Computed values

| crystal | space group | system | theory | remark | near-Fermi-level density of states (DOS, window half-width ≈ 0.2 eV) [states/eV per atom] |
|---|---|---|---|---|---|
| Ti4FeRh | P4/mmm | (110) surface, 6.4 Å film | r2SCAN | - | 1.099 |
| LaPd$_{5}$Ag$_{2}$ intermetallic | I4/mmm, No. 139 | - | AM05 | - | 0.268 |
| TaRhNiZn intermetallic | I$\bar{4}$m2, No. 119 | (100)-oriented surface, 7.7 Å film | PBEsol | - | 0.638 |
| TaCo intermetallic | Cmcm, No. 63 | (110)-oriented surface, 12.7 Å film | r2SCAN | - | 0.990 |
| VO (vanadium oxide) | P4/nmm, No. 129 | (100)-oriented surface, 7.0 Å film | LDA | - | 0.843 |
| TiNiSi (titanium nickel silicide) | P$\bar{6}$2m, No. 189 | (10$\bar{1}$0)-oriented surface, 20.9 Å film | HSE06 | - | 0.359 |
| ScFeSi | P4/nmm | (100) surface, 5.8 Å film | r2SCAN | - | 1.009 |
| Y$_{5}$Ir$_{4}$In intermetallic | P4/mmm, No. 123 | (110)-oriented surface, 9.4 Å film | HSE06 | doubtful | 0.489 |